DFT results

With r2SCAN, we obtain for C at the Σ17 (530)[001] symmetric tilt grain boundary in bcc Mo (most stable interstitial site, one solute atom per 0.87 nm²) (remark: this method missed its lab check) an E_seg vs. interstitial solute in bulk Mo (E_seg < 0: segregation favored) of -2.28 eV.